First-principles data

crystal  symmetry  system  method  remark  result
Ag  Fm$\bar{3}$m  unsupported (110) film with a thickness of 0.44 nm, made, 3 atomic layers, 300 K, current along [1-10]  RPBE on rescaled r2SCAN geometries  not checked against measurements  ballistic conductance per width 5.38 G₀/nm; ballistic conductance per cross-sectional area 0.934 ×10¹⁵ S/m²; ratio to the bulk's ballistic conductance per area 1.08; ratio to the bulk's conductivity (at the same constant relaxation time) 1.02
TaN  P$\bar{6}$m2  unsupported (0001) film with a thickness of 0.72 nm, made, 5 atomic layers, both faces Ta-terminated, 300 K, current along [11-20]  PBEsol + non-self-consistent spin-orbit coupling on rescaled r2SCAN geometries  not checked against measurements; functionals differ widely on its moments  ballistic conductance per width (Fermi level shifted by -0.2 eV) 9.44 G₀/nm; ballistic conductance per width (Fermi level shifted by -0.1 eV) 8.83 G₀/nm; ballistic conductance per width (Fermi level shifted by +0.1 eV) 6.85 G₀/nm; ballistic conductance per width (Fermi level shifted by +0.2 eV) 5.44 G₀/nm
Ir  Fm$\bar{3}$m  unsupported (100) film with a thickness of 1.16 nm, made, 6 atomic layers, with 6.7 F atoms/nm² adsorbed in an ordered layer on the top face, 300 K, current along [011]  r²SCAN  not checked against measurements  ballistic conductance per width (Fermi level shifted by -0.2 eV) 20.2 G₀/nm; ballistic conductance per width (Fermi level shifted by -0.1 eV) 18.2 G₀/nm; ballistic conductance per width (Fermi level shifted by +0.1 eV) 17.5 G₀/nm; ballistic conductance per width (Fermi level shifted by +0.2 eV) 16.7 G₀/nm
RuAl  Pm$\bar{3}$m  unsupported (110) film with a thickness of 0.63 nm, made, 3 atomic layers, 300 K, current along [001]  PBEsol + non-self-consistent spin-orbit coupling on rescaled r2SCAN geometries  not checked against measurements  ballistic conductance per width (Fermi level shifted by -0.2 eV) 9.65 G₀/nm; ballistic conductance per width (Fermi level shifted by -0.1 eV) 9.14 G₀/nm; ballistic conductance per width (Fermi level shifted by +0.1 eV) 8.47 G₀/nm; ballistic conductance per width (Fermi level shifted by +0.2 eV) 7.80 G₀/nm
Co  Fm-3m  free-standing 1.21 nm thick (100) film, 7 atomic layers, 300 K, current along [001]  r2SCAN on rescaled PBEsol geometries  not checked against measurements  ballistic conductance per width 19.2 G₀/nm; ballistic conductance per cross-sectional area 1.21 ×10¹⁵ S/m²; ratio to the bulk's ballistic conductance per area 0.961; ratio to the bulk's conductivity (at the same constant relaxation time) 0.924; share of the ballistic conductance in the majority spin channel 43 %
CoAl  Pm$\bar{3}$m  unsupported (110) film with a thickness of 1.2 nm, made, 6 atomic layers, with 8.9 Cl atoms/nm² adsorbed in an ordered layer on the top face, 300 K, current along [1-10]  GGA-PBEsol  not checked against measurements; the adsorbed atoms are so close that they probably repel and overlap  ballistic conductance per width 4.96 G₀/nm; ballistic conductance per cross-sectional area 0.321 ×10¹⁵ S/m²; ratio to the bulk's ballistic conductance per area 0.735; ratio to the bulk's conductivity (at the same constant relaxation time) 0.397; ratio to the clean film's ballistic conductance (along the same crystal direction) 0.758
TiN  Fm$\bar{3}$m  unsupported (100) film with a thickness of 1.91 nm, made, 9 atomic layers, 300 K, current along [001]  RPBE on rescaled r2SCAN geometries  not checked against measurements  ballistic conductance per width (Fermi level shifted by -0.2 eV) 24.5 G₀/nm; ballistic conductance per width (Fermi level shifted by -0.1 eV) 26.1 G₀/nm; ballistic conductance per width (Fermi level shifted by +0.1 eV) 27.1 G₀/nm; ballistic conductance per width (Fermi level shifted by +0.2 eV) 28.6 G₀/nm
Cu  Fm$\bar{3}$m  unsupported (111) film with a thickness of 0.83 nm, made, 4 atomic layers, 300 K, current along [10-1]  RPBE on rescaled r2SCAN geometries  not checked against measurements  ballistic conductance per width 12.8 G₀/nm; ballistic conductance per cross-sectional area 1.16 ×10¹⁵ S/m²; ratio to the bulk's ballistic conductance per area 1.04; ratio to the bulk's conductivity (at the same constant relaxation time) 0.982
Al$_3$Sc  Pm$\bar{3}$m  unsupported (100) film with a thickness of 1.02 nm, made, 5 atomic layers, both faces Al-terminated, with 6 H atoms/nm² adsorbed in an ordered layer on the top face, 300 K, current along [011]  PBEsol on rescaled r2SCAN geometries  not checked against measurements  ballistic conductance per width (Fermi level shifted by -0.2 eV) 5.97 G₀/nm; ballistic conductance per width (Fermi level shifted by -0.1 eV) 7.24 G₀/nm; ballistic conductance per width (Fermi level shifted by +0.1 eV) 7.66 G₀/nm; ballistic conductance per width (Fermi level shifted by +0.2 eV) 7.68 G₀/nm
NiSi  Pnma  unsupported (001) film with a thickness of 0.84 nm, made, 12 atomic layers, both faces Si-terminated and cut 0.59 Å above the next Ni layer, with 5.9 F atoms/nm² adsorbed in an ordered layer on the top face, 300 K, current along [100]  RPBE on rescaled r2SCAN geometries  not checked against measurements  ballistic conductance per width 4.41 G₀/nm; ballistic conductance per cross-sectional area 0.402 ×10¹⁵ S/m²; ratio to the bulk's ballistic conductance per area 0.631; ratio to the bulk's conductivity (at the same constant relaxation time) 0.302
MoSi$_2$  I4/mmm  unsupported (001) film with a thickness of 1.17 nm, made, 9 atomic layers, both faces Si-terminated and cut 1.29 Å above the next Mo layer, 300 K, current along [010]  PBEsol + non-self-consistent spin-orbit coupling on rescaled r2SCAN geometries  not checked against measurements  ballistic conductance per width 3.70 G₀/nm; ballistic conductance per cross-sectional area 0.245 ×10¹⁵ S/m²; ratio to the bulk's ballistic conductance per area 2.09; ratio to the bulk's conductivity (at the same constant relaxation time) 1.80
MoP  P$\bar{6}$m2  unsupported (0001) film with a thickness of 1.11 nm, made, 7 atomic layers, both faces Mo-terminated, 300 K, current along [11-20]  RPBE on rescaled r2SCAN geometries  not checked against measurements  ballistic conductance per width (Fermi level shifted by -0.2 eV) 11.7 G₀/nm; ballistic conductance per width (Fermi level shifted by -0.1 eV) 11.2 G₀/nm; ballistic conductance per width (Fermi level shifted by +0.1 eV) 8.60 G₀/nm; ballistic conductance per width (Fermi level shifted by +0.2 eV) 8.83 G₀/nm
CoSi$_2$  Fm$\bar{3}$m  unsupported (110) film with a thickness of 0.75 nm, made, 4 atomic layers, with 5 H atoms/nm² adsorbed in an ordered layer on the top face, 300 K, current along [001]  RPBE on rescaled r2SCAN geometries  not checked against measurements  ballistic conductance per width (Fermi level shifted by -0.2 eV) 4.51 G₀/nm; ballistic conductance per width (Fermi level shifted by -0.1 eV) 5.13 G₀/nm; ballistic conductance per width (Fermi level shifted by +0.1 eV) 4.32 G₀/nm; ballistic conductance per width (Fermi level shifted by +0.2 eV) 3.33 G₀/nm
Mo$_2$N  I4$_1$/amd  unsupported (100) film with a thickness of 0.43 nm, made, 2 atomic layers, 300 K, current along [001]  RPBE on rescaled r2SCAN geometries  not checked against measurements  ballistic conductance per width (Fermi level shifted by -0.2 eV) 4.24 G₀/nm; ballistic conductance per width (Fermi level shifted by -0.1 eV) 5.29 G₀/nm; ballistic conductance per width (Fermi level shifted by +0.1 eV) 5.11 G₀/nm; ballistic conductance per width (Fermi level shifted by +0.2 eV) 4.82 G₀/nm
Au  Fm$\bar{3}$m  unsupported (111) film with a thickness of 0.48 nm, made, 2 atomic layers, 300 K, current along [10-1]  PBEsol + non-self-consistent spin-orbit coupling on rescaled r2SCAN geometries  not checked against measurements  ballistic conductance per width 6.22 G₀/nm; ballistic conductance per cross-sectional area 1.02 ×10¹⁵ S/m²; ratio to the bulk's ballistic conductance per area 1.12; ratio to the bulk's conductivity (at the same constant relaxation time) 1.05
NiSi$_2$  Fm$\bar{3}$m  unsupported (111) film with a thickness of 1.24 nm, made, 12 atomic layers, both faces Si-terminated and cut 0.78 Å above the next Ni layer, 300 K, current along [10-1]  r²SCAN  not checked against measurements  ballistic conductance per width (Fermi level shifted by -0.2 eV) 5.98 G₀/nm; ballistic conductance per width (Fermi level shifted by -0.1 eV) 6.07 G₀/nm; ballistic conductance per width (Fermi level shifted by +0.1 eV) 9.50 G₀/nm; ballistic conductance per width (Fermi level shifted by +0.2 eV) 10.1 G₀/nm
W  Im$\bar{3}$m  unsupported (110) film with a thickness of 0.67 nm, made, 3 atomic layers, with 7 H atoms/nm² adsorbed in an ordered layer on the top face, 300 K, current along [1-1-1]  RPBE on rescaled r2SCAN geometries  not checked against measurements  ballistic conductance per width 9.85 G₀/nm; ballistic conductance per cross-sectional area 1.13 ×10¹⁵ S/m²; ratio to the bulk's ballistic conductance per area 1.30; ratio to the bulk's conductivity (at the same constant relaxation time) 0.882; ratio to the clean film's ballistic conductance (along the same crystal direction) 0.815
IrAl  Pm$\bar{3}$m  unsupported (110) film with a thickness of 0.64 nm, made, 3 atomic layers, with 7.9 H atoms/nm² adsorbed in an ordered layer on the top face, 300 K, current along [1-10]  r²SCAN  not checked against measurements  ballistic conductance per width 4.39 G₀/nm; ballistic conductance per cross-sectional area 0.535 ×10¹⁵ S/m²; ratio to the bulk's ballistic conductance per area 1.75; ratio to the bulk's conductivity (at the same constant relaxation time) 1.21; ratio to the clean film's ballistic conductance (along the same crystal direction) 0.632
PtAl  P213  free-standing 2.93 nm thick (100) film, 24 atomic layers, both faces Al/Pt-terminated and cut 0.92 Å above the next Al/Pt layer, 300 K, current along the less conductive in-plane <100> axis  RPBE on rescaled r2SCAN geometries  not checked against measurements  ballistic conductance per width 6.94 G₀/nm; ballistic conductance per cross-sectional area 0.181 ×10¹⁵ S/m²; ratio to the bulk's ballistic conductance per area 0.782; ratio to the bulk's conductivity (at the same constant relaxation time) 0.820
CuAl$_2$  I4/mcm  unsupported (101) film with a thickness of 0.75 nm, made, 12 atomic layers, both faces Al-terminated and cut 0.34 Å above the next Cu layer, 300 K, current along [1-1-1]  r²SCAN  not checked against measurements  ballistic conductance per width (Fermi level shifted by -0.2 eV) 6.62 G₀/nm; ballistic conductance per width (Fermi level shifted by -0.1 eV) 6.25 G₀/nm; ballistic conductance per width (Fermi level shifted by +0.1 eV) 6.91 G₀/nm; ballistic conductance per width (Fermi level shifted by +0.2 eV) 7.51 G₀/nm
WC  P$\bar{6}$m2  unsupported (11$\bar{2}$0) film with a thickness of 0.44 nm, made, 3 atomic layers, 300 K, current along [0001]  RPBE on rescaled r2SCAN geometries  not checked against measurements; functionals differ widely on its moments  ballistic conductance per width (Fermi level shifted by -0.2 eV) 5.86 G₀/nm; ballistic conductance per width (Fermi level shifted by -0.1 eV) 6.45 G₀/nm; ballistic conductance per width (Fermi level shifted by +0.1 eV) 6.25 G₀/nm; ballistic conductance per width (Fermi level shifted by +0.2 eV) 6.38 G₀/nm
NiAl  Pm$\bar{3}$m  unsupported (110) film with a thickness of 0.61 nm, made, 3 atomic layers, with 8.6 O atoms/nm² adsorbed in an ordered layer on the top face, 300 K, current along [001]  r²SCAN  not checked against measurements  ballistic conductance per width 6.71 G₀/nm; ballistic conductance per cross-sectional area 0.857 ×10¹⁵ S/m²; ratio to the bulk's ballistic conductance per area 0.868; ratio to the bulk's conductivity (at the same constant relaxation time) 0.554; ratio to the clean film's ballistic conductance (along the same crystal direction) 0.722
TiSi  Pnma  unsupported (100) film with a thickness of 1.3 nm, made, 16 atomic layers, both faces Ti-terminated and cut 0.86 Å above the next Si layer, 300 K, current along [001]  r²SCAN  not checked against measurements; very sensitive to the Fermi level  ballistic conductance per width (Fermi level shifted by -0.2 eV) 5.84 G₀/nm; ballistic conductance per width (Fermi level shifted by -0.1 eV) 5.27 G₀/nm; ballistic conductance per width (Fermi level shifted by +0.1 eV) 4.34 G₀/nm; ballistic conductance per width (Fermi level shifted by +0.2 eV) 6.59 G₀/nm
RuSi  Pm$\bar{3}$m  unsupported (111) film with a thickness of 1.09 nm, made, 13 atomic layers, both faces Si-terminated, 300 K, current along [1-21]  r²SCAN  not checked against measurements  ballistic conductance per width (Fermi level shifted by -0.2 eV) 8.68 G₀/nm; ballistic conductance per width (Fermi level shifted by -0.1 eV) 8.04 G₀/nm; ballistic conductance per width (Fermi level shifted by +0.1 eV) 6.93 G₀/nm; ballistic conductance per width (Fermi level shifted by +0.2 eV) 6.32 G₀/nm